First-principles data

non-crystalline Al2O3 with 7.2 surface OH groups per square nanometer, reaction C2H5S* + H* → EtSH at a full inhibitor layer of ethanethiol (bound by EtSH + OH* → C2H5S* + H2O; 4.5 per nm²), 1.11 nm² supercell by r2SCAN+rVV10 (remark: this method missed its lab check on layers' densities and losses; one patch of a glass that a learned potential made; the slab has a lower form) => heat of reaction at the DFT energy level (ΔE), to adsorbed products 0.75 eV, reaction energy to the separated products 1.86 eV, product desorption energy 1.11 eV